Hf2S3Se, sheet by DFT (PBE) → ionization potential (IP) 5.9 eV
TiPdAlAs (Pmn21), uniaxial strain ε = +0.8% along [010] by DFT (PBE) → volume 17 Å3/atom
Ti2WCu3 (P3m1), P = 15 GPa by DFT (PBE) → electronic DOS in a window of about ±0.2 eV centered on the Fermi energy 0.922 states/eV per atom
CuAgCl2 (P-4m2), P = 1 GPa by MACE-MPA-0 (machine-learned potential) → volume 23 Å3/atom
ZrTe (P-6m2) by DFT (PBEsol) → calculated E_gap 0.0 eV
W3MoSe6Te2 (P3m1), (0001) in-plane biaxial strain of -0.75% by PBE+D3(BJ) → electron band mass 0.51 m₀
Si2CGe (R3m) by r2SCAN+rVV10 → volume 15 Å3/atom
TaNbMo2Ni12 (Pmm2) by DFT (LDA) → volume 11 Å3/atom
half-Heusler MnPtSb by DFT (PBE) → min. optical phonon freq. at Γ (imag. as negative) 157.3 1/cm
GeSi4C4Sn (P3m1), -0.8% biaxial strain in the (11-20) plane by DFT (PBE) → volume 13 Å3/atom
BaSnHfTiO6 (F-43m) by RPBE → min. optical phonon freq. at Γ (imag. as negative) -137.2 1/cm
TiCo2Al (P4/mmm), -2.4% [001] uniaxial strain, lateral dimensions fixed by SevenNet-0 (machine-learned potential) (remark: without LO-TO splitting) → highest Γ-point phonon frequency 350 1/cm